We ran r2SCAN meta-GGA on Cu4SBr3 (Pmn21) and found that its Bader partial charge averaged over Cu sites is 0.59 e, its Bader partial charge averaged over S sites is -0.79 e and its Bader partial charge averaged over Br sites is -0.52 e. We ran r2SCAN meta-GGA on Cu7Zn4Ga (P-1) and found that its electric field gradient V_zz at Ga is 1.91 ×10²¹ V/m², its η of the EFG at Ga is 0.05, its absolute value of the nuclear quadrupole coupling constant of gallium is 7.91 MHz and its highest-frequency Ga NQR line is 3.96 MHz.